The neutral Ge vacancy in Au₃SrGe in C2/m (supercell of 30 atoms) was studied in WC, where its N(E) within ~0.4 eV of EF equals 0.355 states/eV per atom. Within DFT (PBEsol), Ni₂Co₇Ir in C2/m is found to have a bulk elastic modulus of 246 GPa. The neutral Ta vacancy (site 3 of 3) in Al₂WTa₅C₄ in P3̄m1 (supercell of 48 atoms) was studied in r2SCAN+SOC, where its N(E) within ~0.4 eV of EF equals 0.353 states/eV per atom. An O dopant on a S site in HfCuNS in R3̄m (1-in-8 replacement) was studied in hybrid DFT (HSE06), where its theoretical largest Eg near the Fermi energy equals 1.808 eV and its theoretical HOMO-LUMO gap equals 1.808 eV. A free-standing 2D crystal of Bi₂BaO₄ in C2/m (layer count 1) was studied in r2SCAN+D3(BJ), where its electron affinity χ equals 1.26 eV. Within DFT (PBEsol), In substituting for Sn (6-fold site) in Sn2GeSi3N8 in R3m (1 in 4) (remark: doubtful: the moment doesn't fit the electron count, so bands are partly filled on this k-mesh) is found to have a theoretical largest Eg near the Fermi energy of 0.995 eV and a theoretical HOMO-LUMO gap of 0.000 eV. Within DFT (PBEsol), the neutral Ti vacancy in NbTi₂Ge₂ in P4/mbm (40-atom simulation cell, with respect to the elemental phases) is found to have an E_f of 3.24 eV. The neutral vanadium vacancy (next to 8 V) in RuV₂ in P3̄m1 (supercell of 36 atoms) was studied in r2SCAN+SOC (remark: doubtful: the average over energy may be far from the value at the Fermi level itself, and can even change the other way), where its N(E) within ~0.4 eV of EF equals 0.712 states/eV per atom. Y4SiPSe2 in P2/m was studied in DFT (LDA) (remark: doubtful: it includes the strain energy of another functional's geometry), where its E_form equals -1.64 eV/atom. Within MACE-MPA-0 (machine-learned potential), PtHf₆P₂ in P6̄2m is found to have a bulk elastic modulus of 152 GPa. Within EAM (force field), the (111) face of ordered W₀.₅Mo₀.₅ in Fd3̄m (7.3 Å thick film) is found to have a specific surface energy of 3.31 J m-2. Within rev-vdW-DF2, the (001) face of ordered Si₀.₅Sn₀.₅ in Fmmm (hydrogen-terminated film, 16.4 Å thick) is found to have a theoretical energy band gap of 0.00 eV. Nb₅Ta₈ in P1̄ was studied in MACE-MPA-0 (machine-learned potential), where its E_form equals -0.01 eV/atom. NaSrRhF6 in P312 was studied in hybrid DFT (HSE06), where its theoretical largest Eg near the Fermi energy equals 4.686 eV and its theoretical HOMO-LUMO gap equals 4.686 eV. Within HSE06+D3, a free-standing 2D crystal of ordered Sb₂S₀.₅Te₂.₅ in C2/m (layer count 1) is found to have an electron affinity χ of 4.18 eV. Experimentally, Fe0.6Ni0.4 (alloy, Fm-3m) has an ordered moment of 2.44 μB (polycrystal, for Fe, 298 K, disordered, neutron scattering). Ni₂Fe₃ in Pmna was studied in PBEsol+SOC, where its N(E) within ~0.2 eV of EF equals 0.953 states/eV per atom, its maximum spin magnetic moment on a single atom equals 2.531 Bohr magnetons and its largest orbital moment magnitude on any atom equals 0.046 Bohr magnetons. The (110) face of Au₂MgCa in P4/mmm (7.2 Å thick film) was studied in DFT (PBEsol) (remark: doubtful), where its N(E) within ~0.2 eV of EF equals 0.596 states/eV per atom. Within MACE-MPA-0+D3(BJ) (machine-learned potential), ordered InSe₀.₅S₀.₅ in Pmn2₁ is found to have a bulk elastic modulus of 29 GPa. Within hybrid DFT (HSE06), V substituting for W in WN2 in Fd-3m (6.25% V) is found to have a theoretical largest Eg near the Fermi energy of 1.278 eV and a theoretical HOMO-LUMO gap of 0.000 eV. The neutral K vacancy (14-fold site) in K₄OBr₂ in I4/mmm (supercell of 35 atoms) was studied in DFT (r2SCAN), where its mean radial shift ⟨Δr⟩ of the defect's first neighbours (negative if inward) equals 0.136 angstrom and its maximum host-atom displacement Δr_max equals 0.284 angstrom. The neutral O interstitial in Ni₃RhLa₂Si₄ in P4̄m2 (supercell of 30 atoms) was studied in hybrid DFT (HSE06), where its N(E) within ~0.4 eV of EF equals 0.390 states/eV per atom. Experimentally, undoped YVO4 (I41/amd) has a band gap of 3.8 eV. A Zn dopant on a vanadium site in zircon-type yttrium vanadate (1-in-8 replacement) was studied in DFT (LDA), where its theoretical largest Eg near the Fermi energy equals 2.425 eV and its theoretical HOMO-LUMO gap equals 0.000 eV. The neutral Bi vacancy in BiAuO₂ in C2/m (32-atom simulation cell, with respect to the elemental phases) was studied in BEEF-vdW (remark: doubtful: it includes the strain energy of another functional's geometry), where its E_f equals 4.16 eV. Within HSE12s, the (010) face of GaIn₂P₂Sb in Cm (6.3 Å thick film) is found to have an electron affinity χ of 4.48 eV.